{"formula": "cubic EuV2Al20", "sg": "Fd-3m", "case": "Eu-151 Moessbauer spectrometry", "xc": "r²SCAN", "isomer shift at Eu nuclei (EuF3 standard) [mm/s]": -6.6, "signed quadrupole coupling constant (QCC) of Eu [mm/s]": 0.00}
{"formula": "triclinic C9H10EuNO12", "sg": "P-1", "case": "Eu-151 Moessbauer spectrometry", "xc": "r2SCAN+rVV10", "isomer shift at Eu nuclei (EuF3 standard) [mm/s]": 0.8}
{"formula": "EuHo2S4", "sg": "Pnma", "case": "151Eu Mössbauer spectrum", "xc": "r²SCAN", "isomer shift at Eu nuclei (EuF3 standard) [mm/s]": -12.6, "signed quadrupole coupling constant (QCC) of Eu [mm/s]": -2.33, "Vzz(Eu) [×10²¹ V/m²]": -1.85, "EFG asymmetry parameter η at the Eu site": 0.33}
{"formula": "EuCd", "sg": "Pm-3m", "case": "151Eu Mössbauer spectrum", "xc": "r²SCAN", "isomer shift at Eu nuclei (EuF3 standard) [mm/s]": -7.4, "signed quadrupole coupling constant (QCC) of Eu [mm/s]": -1.59, "Vzz(Eu) [×10²¹ V/m²]": -1.26, "EFG asymmetry parameter η at the Eu site": 0.00}
{"formula": "monoclinic CaEuAl3O7", "sg": "P21", "case": "Eu-151 Moessbauer spectrometry", "xc": "r²SCAN", "isomer shift at Eu nuclei (EuF3 standard) [mm/s]": 0.8}
{"formula": "tetragonal EuAl2Te4", "sg": "P4/nbm", "case": "Eu-151 Moessbauer spectrometry", "xc": "r2SCAN+rVV10", "isomer shift at Eu nuclei (EuF3 standard) [mm/s]": -14.0, "signed quadrupole coupling constant (QCC) of Eu [mm/s]": 5.13, "Vzz(Eu) [×10²¹ V/m²]": 4.08, "EFG asymmetry parameter η at the Eu site": 0.00}
{"formula": "tetragonal EuRhAl4Si2", "sg": "P4/mmm", "case": "Eu-151 Moessbauer spectrometry", "xc": "r²SCAN", "isomer shift at Eu nuclei (EuF3 standard) [mm/s]": -9.8, "signed quadrupole coupling constant (QCC) of Eu [mm/s]": 6.76, "Vzz(Eu) [×10²¹ V/m²]": 5.38, "EFG asymmetry parameter η at the Eu site": 0.00}
{"formula": "monoclinic Eu2Zn(BO3)2", "sg": "C2/m", "case": "Eu-151 Moessbauer spectrometry", "xc": "r²SCAN", "isomer shift at Eu nuclei (EuF3 standard) [mm/s]": -13.7, "signed quadrupole coupling constant (QCC) of Eu [mm/s]": 10.49, "Vzz(Eu) [×10²¹ V/m²]": 8.35, "EFG asymmetry parameter η at the Eu site": 0.33}
{"formula": "tetragonal KNaEuTaO5", "sg": "P4/nmm", "case": "Eu-151 Moessbauer spectrometry", "xc": "r²SCAN", "isomer shift at Eu nuclei (EuF3 standard) [mm/s]": 0.3}
{"formula": "trigonal Ra3EuTa2O9", "sg": "P-3m1", "case": "Eu-151 Moessbauer spectrometry", "xc": "r²SCAN", "isomer shift at Eu nuclei (EuF3 standard) [mm/s]": -8.6, "signed quadrupole coupling constant (QCC) of Eu [mm/s]": -11.33, "Vzz(Eu) [×10²¹ V/m²]": -9.01, "EFG asymmetry parameter η at the Eu site": 0.00}
{"formula": "tetragonal EuZnAsF", "sg": "P4/nmm", "case": "Eu-151 Moessbauer spectrometry", "xc": "r²SCAN", "isomer shift at Eu nuclei (EuF3 standard) [mm/s]": -13.2, "signed quadrupole coupling constant (QCC) of Eu [mm/s]": 5.64, "Vzz(Eu) [×10²¹ V/m²]": 4.49, "EFG asymmetry parameter η at the Eu site": 0.01}
{"formula": "double perovskite Ba2EuSbO6", "case": "Eu-151 Moessbauer spectrometry", "xc": "r²SCAN", "isomer shift at Eu nuclei (EuF3 standard) [mm/s]": 2.6}
{"formula": "orthorhombic EuAu3In3", "sg": "Pmmn", "case": "Eu-151 Moessbauer spectrometry", "xc": "r²SCAN", "isomer shift at Eu nuclei (EuF3 standard) [mm/s]": -11.0, "signed quadrupole coupling constant (QCC) of Eu [mm/s]": -5.18, "Vzz(Eu) [×10²¹ V/m²]": -4.12, "EFG asymmetry parameter η at the Eu site": 0.60}
{"formula": "monoclinic EuAl3(BO3)4", "sg": "C2", "case": "Eu-151 Moessbauer spectrometry", "xc": "r²SCAN", "isomer shift at Eu nuclei (EuF3 standard) [mm/s]": 1.3}
{"formula": "EuYbI4", "sg": "P2/m", "case": "151Eu Mössbauer spectrum", "xc": "r2SCAN+rVV10", "isomer shift at Eu nuclei (EuF3 standard) [mm/s]": -13.2, "signed quadrupole coupling constant (QCC) of Eu [mm/s]": -2.34, "Vzz(Eu) [×10²¹ V/m²]": -1.86, "EFG asymmetry parameter η at the Eu site": 0.46}
{"formula": "EuPd(IO3)4", "sg": "P1", "case": "151Eu Mössbauer spectrum", "xc": "r²SCAN", "isomer shift at Eu nuclei (EuF3 standard) [mm/s]": -10.2, "signed quadrupole coupling constant (QCC) of Eu [mm/s]": 17.03, "Vzz(Eu) [×10²¹ V/m²]": 13.5, "EFG asymmetry parameter η at the Eu site": 0.58}